Computed values

Compound & Space group & Case & Method & Remark & Result \\
\hline
monoclinic hafnium tin oxide (HfSnO₄) & P2₁/m, no. 11 & - & SevenNet-0 (machine-learned potential) & - & formation enthalpy -2.56 eV atom⁻¹ \\
trigonal SnSi₅C₆ & P3m1, no. 156 & neutral missing Si atom (site 3 of 5), periodic cell with 48 atoms & PBE & - & calculated energy of the lowest unoccupied state relative to the highest occupied state 0.000 eV \\
tetragonal Ti₂HfCN₂ & I4/mmm, no. 139 & Se on the C site, on 1 of 5 sublattice sites & vdW-DF-cx & - & electronic DOS in a window of about ±0.4 eV centered on the Fermi energy 0.364 states/eV per atom \\
ZrWN2O2 & Pc & - & PBE & without LO-TO splitting & highest Γ-point phonon frequency 820 cm-1 \\